DFT results

Calculations on a surface O atom (bonded to H and Si, and to Al of the adsorbate; 0.1 Å above the adsorbate-free surface's top heavy atom) beside reacted AlMe3 (split into C2H7AlO (with OH from the slab, on O) and CH3 (on Si)) on Si(100)-(2×1) with one OH and one H coadsorbed on each dimer in a non-alternating arrangement along the row (coverage 0.85 per nm²) with r2SCAN+rVV10 (remark: other products may be lower) yield a bond length O-H of 0.96 Å, a bond length O-Si of 1.75 Å and a bond length O-Al (to the adsorbate) of 1.93 Å. With r2SCAN+rVV10, we obtain for the reaction O-H* + Hf(NO3)4 → O-Hf(NO3)3* + HNO3 on methyl-functionalized amorphous SiO2 (model of SiOCH) with 2.8 Si-CH3/nm² and 1.4 OH/nm² (1.45 nm² cell) (remark: one patch of a glass that a learned potential made; the saddle covers only an earlier part of the step; the slab may have a lower form) a H-O distance at the transition state (a bond that the reaction forms) of 1.69 Å, a Hf-O distance at the transition state (a bond that the reaction forms) of 2.23 Å, a O-H distance at the transition state (a bond that the reaction breaks) of 0.99 Å, a Hf-O distance at the transition state (a bond that the reaction breaks, shorter of two) of 2.15 Å, a Hf-O distance at the transition state (a bond that the reaction breaks, longer of two) of 2.88 Å and a lower bound on the transition state's imaginary frequency of 119 cm-1. Calculations on the gas-phase reaction [Zn(iPr)2]2 → 2 Zn(iPr)2 with CCSD(T)//PBE0-D3(BJ) (remark: not checked against measurements; the dimer is a loose pair) yield a dissociation enthalpy at 298 K of 42.2 kJ/mol. Calculations on one Ne atom in amorphous ZrO2 (at one cell's bottleneck, in a ring of 4 Zr and 4 O atoms, centred 0.75 Å from the nearest atom of the undisturbed glass, closest contact Ne to O 2.28 Å, at the transition state) with r2SCAN+rVV10 (remark: a learned potential made the glass; bonds of the glass change) yield a Bader charge of Ne of -0.06 e, a largest displacement of an atom of the glass of 2.21 Å and a strain energy of the glass of 1.66 eV. With DD-PBE0 on HSE06 geometries, we obtain for an Al self-interstitial in alpha-Al2O3 (space group R-3c) (charge -2, spin 1/2, about C3 symmetry, nucleus: O with 4 Al at 1.85 to 1.94 Å, 1.89 Å from the atom with the most spin, mean of 3 alike) (remark: the state is in doubt) an isotropic ¹⁷O hyperfine coupling a of -49.3 MHz, an axial ¹⁷O hyperfine coupling b (A∥ = a + 2b) of -7.31 MHz, a quadrupole coupling eQVzz/h of ¹⁷O of -2.37 MHz and a net spin on the atom (in its Voronoi cell) of 0.054 electrons. Calculations on OH⁻ attack on a Ga(OH)2(H2O)-AsH2 cluster representing GaAs with Ga–As bond rupture in aqueous medium (1 further explicit water, etchant at 1 mol/L, hydrolysis) with PBE0-D3(BJ)/SMD//B3LYP-D4 (remark: this method missed its lab check; includes the metal's uptake of water; the metal may hold too few waters; with so few waters the separated reactants lie too high, so the etchant seems too reactive) yield a Gibbs energy of the reactant complex relative to the separated reactants (25 °C) of -69.9 kJ/mol, a Gibbs energy of the first transition state relative to the separated reactants (Ga-O forms and Ga-As breaks, 25 °C) of 23.8 kJ/mol, a Gibbs energy of the intermediate relative to the separated reactants (with the bond broken and no new group other than water on the metal, 25 °C) of 4.2 kJ/mol and a Gibbs energy of the product complex relative to the separated reactants (25 °C) of -59.2 kJ/mol. With GGA-PBEsol, we obtain for W ad-cluster of 5 atoms on Ag(111) (unreacted with the surface) (remark: the same calculation in r2SCAN+rVV10 missed its lab check; rests on an intact structure that is metastable against reacting with the surface) an energy of the heaped or upright form less the flat-lying form of -1.41 eV. With r2SCAN-D4//ωB97X-D3(BJ), we obtain for the gas-phase dissociative ionization e⁻ + Mo(NtBu)2H → Mo(NtBu)2 + H⁺ + 2 e⁻ (remark: not checked against measurements; a ground state's spin is unsure) a thermochemical threshold energy at 0 K of 16.69 eV. With r2SCAN+rVV10//rev-vdW-DF2, we obtain for the elementary step *BOC(CH3)(CHC(CH3)(O)) → *acac + *B over Rh(111) (acac: acetylacetonate) (remark: the same calculation in rev-vdW-DF2 missed its lab check; a much lower path may exist; the slab's lower magnetic state isn't used) an activation barrier from the adsorbed reactant of 1.57 eV. With HSE06 on r2SCAN geometries, we obtain for an In atom (neighbours O at 2.11, 2.11, 2.15, 2.16 and 2.24 Å; nearest metal Zn at 2.92 Å; 2.5 Å from the defect) at interstitial H (charge 0; as H on metal; nearest metals In at 2.3 Å, In at 2.5 Å, In at 2.6 Å, Ga at 2.7 Å and In at 2.8 Å) in low-density amorphous InGaZnO4 (4.75 g/cm³) (remark: a learned potential made the glass; the structure isn't a minimum in HSE06; this form is never the stable one in HSE06) a net s spin on the atom (in its PAW sphere) of -0.005 electrons, a net p spin on the atom (in its PAW sphere) of -0.004 electrons and a net d spin on the atom (in its PAW sphere) of 0.002 electrons. Calculations on the transition-state structure for H diffusing into RhAl(110) (Al/Rh termination) (the most weakly bound atom of an adsorbed layer of 10.6 H atoms/nm² (8 per cell), with the others left on the surface, between its most stable site up to 2.15 Å deep and that 2.15 to 4.3 Å deep) with rev-vdW-DF2 yield a largest displacement of a host atom (in the cell, from all its H atoms together) of 0.20 Å and a strain energy of the host lattice (in the cell, from all its H atoms together) of 0.66 eV. With DFT-LDA, we obtain for calcium- and hafnium-codoped wurtzite AlN, with 25% and 25% of cation sites occupied, respectively (stress-free, one quasi-random Al24Ca12Hf12N48 cell, uniform polarization reversal through the layered hexagonal structure) (remark: not checked against measurements) a switching barrier of 61.7 meV per formula unit, an energy of the reversed state relative to the start, with the dopants left in place of -11.6 meV per formula unit and a spontaneous polarization (half the charge switched along c) of 92.1 μC/cm². Calculations on tellurium-doped ZrO2 in the polar Pca2_1 phase, Te on 3.12% of cation sites (stress-free, one quasi-random Zr31TeO64 cell, uniform polarization reversal through the tetragonal structure) with DFT-LDA (remark: the same calculation in r2SCAN+rVV10 missed its lab check; real films switch at far lower fields) yield an intrinsic coercive field from the path's steepest slope (forward) of 13.2 MV/cm and an intrinsic coercive field from the path's steepest slope (backward) of 13.0 MV/cm. Calculations on WOCl4 adsorbed on bare Ge(100), with buckled dimers (p(2×2)) (coverage 0.78 per nm², reacted: split into WOCl3 (on Ge) and Cl (on Ge), 1 W-Cl bond opened) with RPBE-D3//r2SCAN+rVV10 (remark: the same calculation in r2SCAN+rVV10 missed its lab check; other products may be lower) yield a reactive adsorption energy from the gas (negative if exothermic) of -2.08 eV. Calculations on a Zr-site vacancy in ZrSi2 (zirconium silicide) (space group Cmcm) with r²SCAN (remark: not checked against measurements; a lower path may exist) yield a migration volume (along a) of 10.5 Å³, a Vineyard attempt frequency (along a) of 140 THz and a magnitude of the saddle's imaginary frequency (along a) of 3.3 THz. Calculations on dissociative electron ionisation of isolated SiOCl(OH) (products: SiOCl, OH⁺, 2 e⁻) with PBE0-D3(BJ)//ωB97X-D3(BJ) (remark: not checked against measurements) yield a thermochemical threshold energy at 0 K of 18.01 eV. With scalar-relativistic r2SCAN, we obtain for an isolated pair of neutral Ti and Pd atoms (lowest electronic state found, head-on collision, by centre-of-mass energy) (remark: not checked against measurements) a distance of closest approach (at 1000 eV) of 0.595 Å and a distance of closest approach (at 3000 eV) of 0.4097 Å. Calculations on a full inhibitor layer of hexafluoroacetylacetone (enol) (bound by Hhfac → C5HO2F6* + ½ H2) on clean (110) facet of W (1.48 nm² cell, 2.0 molecules per nm²) with optB88-vdW//r2SCAN+rVV10 (remark: r2SCAN+rVV10 missed its lab check on layers' densities and losses) yield a mean reaction energy per molecule of -3.83 eV and a reaction energy of putting back the most weakly held molecule of -3.83 eV. With ωB97M-V/C-PCM//B3LYP-D4, we obtain for the H3PO4-induced splitting of the Si–N bond in a water-solvated silicon nitride cluster (Si(NH2)3-N(SiH3)2) (3 further explicit waters, etchant at 1 mol/L, an alternative to the lowest path found, associative path) (remark: this method missed its lab check; rough, as a constrained structure stands in for a saddle; ωB97M-V's Si-N barriers are far below those from measured etch rates) a Gibbs energy barrier at 25 °C (largest rise from the reactants or any minimum reached first) of 77.3 kJ/mol. Calculations on a Ga atom (neighbours O at 1.79, 1.81 and 1.83 Å; nearest metal Ga at 2.92 Å; 1.91 Å from the defect) at an O vacancy (charge +1; the missing O was bonded to 2 Ga and 1 Zn; nearest metals Ga at 1.8 Å, Ga at 1.9 Å, Zn at 2.2 Å, Zn at 3.6 Å and Zn at 3.7 Å) in amorphous 1:4:1 indium-gallium-zinc oxide with HSE06 on r2SCAN geometries (remark: a learned potential made the glass; this form is never the stable one in HSE06) yield a net s spin on the atom (in its PAW sphere) of 0.029 electrons, a net p spin on the atom (in its PAW sphere) of 0.055 electrons and a net d spin on the atom (in its PAW sphere) of 0.012 electrons. With r2SCAN+rVV10, we obtain for layered hexagonal (held flat) AlN with Mg on 16.7% of the cation sites and Ta on 8.33% of the cation sites (clamped to the wurtzite phase's (0001) plane at -2% biaxial strain, one quasi-random Al36Mg8Ta4N48 cell) an effective coordination number of Al of 3.3, a mean bond length of Al of 1.793 Å, an effective coordination number of Mg of 3.7, a mean bond length of Mg of 1.928 Å, an effective coordination number of Ta of 3.8 and a mean bond length of Ta of 1.913 Å. With r2SCAN+rVV10//rev-vdW-DF2, we obtain for the reaction SiCl3F* → SiCl3* + F* on Ni/Si-terminated NiSi(111) (remark: not checked against measurements) a reaction energy (each species adsorbed separately) of -1.40 eV. Calculations on SrPb (space group Cmcm) (r2SCAN structure, axes c < a < b) with PBEsol + Boltzmann transport with a constant mean free path (remark: the same calculation in r2SCAN missed its lab check; so anisotropic that a polycrystal's value can lie far from the mean) yield an apparent carrier density from the size of the mean Hall coefficient at 295 K of 0.757 ×10²² cm⁻³ and a Hall mobility at 295 K per nm of mean free path of 2.52 cm²/(V s). Calculations on the first intermediate in the aqueous cleavage of the Sb-O bond of Sb(OH)2-OSb(OH)2 (a cluster model of the native oxide of a III-V compound of Sb) by HF with H3O⁺ (3 further explicit waters, etchant at 1 mol/L, its parts already together, associative path; at this point: adduct) with B3LYP-D4/C-PCM yield a Sb-O distance (bond to the leaving group) of 2.021 Å, a Sb-F distance (new bond) of 2.131 Å and an angle between the new bond and the bond to the leaving group of 87 degrees. Calculations on the ionization equilibrium [Ta(OH)4(H2O)2]⁺ ⇌ H⁺ + [TaO(OH)3(H2O)2] in aqueous media with r2SCAN-D4/SMD//B3LYP-D4 with no outer waters and a literature proton hydration energy (remark: the same calculation in ωB97M-V/SMD missed its lab check; the method's mean absolute error on like measurements is 4.0 log units) yield a pKa at 25 °C of 3.3. With LDA + Kubo-Greenwood on PBEsol geometries, we obtain for randomly placed N vacancies in TaN (space group Fm-3m) (5.8 per 100 lattice sites, or 12% of the N sites, atoms at rest, averaged over directions) (remark: not checked against measurements; may be somewhat high, as the method gives the perfect crystal a resistivity too; the perfect host distorts too; part may come from the host's own distortion) a residual resistivity of 89.4 μΩ cm and a residual resistivity per defect concentration of 15 μΩ cm per % of sites. Calculations on interstitial B in rutile (TiO2) with HSE (remark: a lower state may be missing; this method missed its lab check on levels) yield an emission width at 300 K (hole capture at charge +2) of 0.70 eV. Calculations on the reaction Hf(NMe2)4 → HfC8H24N4(H)* (in which the surface's O-H bond parts, with what it took from the surface in brackets; Hf(NMe2)4 = tetrakis(dimethylamido)hafnium) on NH2/OH/NH-terminated amorphous Si2N2O (1.7, 3.4 and 3.4 groups/nm², respectively) (1.18 nm² cell, gas at 10 Pa) with transition-state theory on ωB97M-V//r2SCAN+rVV10 (remark: r2SCAN+rVV10 missed its lab check on sticking probabilities; crowded by its periodic images; from a constrained structure, not a true saddle; its edge-sharing tetrahedra may be unusually reactive; one patch of a glass that a learned potential made; the adsorbed molecule has a nearly broken bond; the product can fall back, so it assumes a further step that takes 1 s; the slab has a lower form; with estimated vibrations) yield a log10 of the net rate per site in s⁻¹, ignoring competing reactions (150 °C) of -0.9, a log10 of the net rate per site in s⁻¹, ignoring competing reactions (250 °C) of -4.8, a log10 of the net rate per site in s⁻¹, ignoring competing reactions (350 °C) of -7.5 and a log10 of the net rate per site in s⁻¹, ignoring competing reactions (450 °C) of -9.4. With rev-vdW-DF2, we obtain for an interstitial sulfur atom inside an isolated WS2 monolayer (2H polytype) with both in-plane lattice constants expanded by 4% (remark: the same atoms are lower as another defect; an unsure charge correction; such values missed their lab check) a transition level above valence band (0/-2) of 1.59 eV, a transition level below conduction band (0/-2) of -0.58 eV and a transition level relative to the vacuum level (0/-2) of -4.15 eV. Calculations on a La-for-Ti substitution in rhombohedral BaTiO3 (space group R3m) with HSE (remark: not checked against measurements) yield a zero phonon line (electron capture at charge 0) of 3.72 eV, a relaxation energy (electron capture at charge 0) of 1.31 eV, a mean phonon energy (electron capture at charge 0) of 52 meV, a lower bound on the Huang Rhys factor (electron capture at charge 0) of 25.1, a classical barrier to nonradiative capture (electron capture at charge 0) of 1.10 eV and an emission peak if radiative (electron capture at charge 0) of 2.40 eV. Calculations on the reaction MoCl5 → MoCl4* + Cl* at a full inhibitor layer of ethanol (bound by EtOH → C2H5O* + ½ H2; 5.7 per nm²), less one molecule per cell, on clean (0001) facet of Ru (1.57 nm² cell, gas at 10 Pa) with transition-state theory on r2SCAN+rVV10 (remark: not checked against measurements; an unconfirmed saddle; the inhibitors move aside, over an unknown barrier; the product can fall back, so it assumes a further step that takes 1 s; with estimated vibrations) yield a log10 of the net rate per site in s⁻¹, ignoring competing reactions (250 °C) of -3.8, a log10 of the net rate per site in s⁻¹, ignoring competing reactions (400 °C) of -2.8 and a log10 of the net rate per site in s⁻¹, ignoring competing reactions (550 °C) of -2.2. Calculations on the gas-phase silylation reaction SiCl4 + Si2H6 → SiH3SiCl3 + SiH3Cl with r2SCAN-D4//ωB97X-D3(BJ) (remark: not checked against measurements) yield a reaction enthalpy at 298 K of 0.1 kJ/mol.